DFT results

When monoclinic Cd12 Co1 Hg11 O24 [#12] is calculated with DFT-r2SCAN, the bulk modulus is 92 GPa.

We ran DFT-r2SCAN on Ho5AsS4 [Immm] and found that its formation energy is -2.18 eV/atom.

When triclinic Fe11 Mn13 O32 [#2] is calculated with r2SCAN+U, the largest atomic moment is 3.97 μB, the magnetisation is 0.09 T and the lead of parallel spins over the best other order is -129 meV per magnetic atom.

When CuGeAsS [Pmn21] is calculated with DFT-HSE06, the computed band gap is 0.85 eV.

As measured, HfO2 (P21/c) has a band gap of 6.0 eV (monoclinic, approximate). We ran G0W0 with spin-orbit coupling on monoclinic hafnium dioxide [#14] and found that its computed band gap is 6.19 eV.

When monoclinic Fe3 Li4 Ni3 O16 W2 [#8] is calculated with r2SCAN+U, the volume is 10.2 Å³/atom.

When orthorhombic F1 Nb1 O4 Zr1 [#17] is calculated with DFT-HSE06, the computed least direct gap is 4.73 eV and the computed band gap with spin-orbit coupling is 4.69 eV.

When tetragonal Au1 Ba8 Sb5 [#82] is calculated with r2SCAN+rVV10, the net magnetic moment is 0.00 μB/atom.